Calculated properties

NiO [Fm-3m] was studied in rigid-ion Morse (force field) (remark: not the ground state), where its bulk modulus equals 195 GPa. In the lab, it shows a bulk modulus of 199 GPa (bunsenite, isothermal, XRD compression).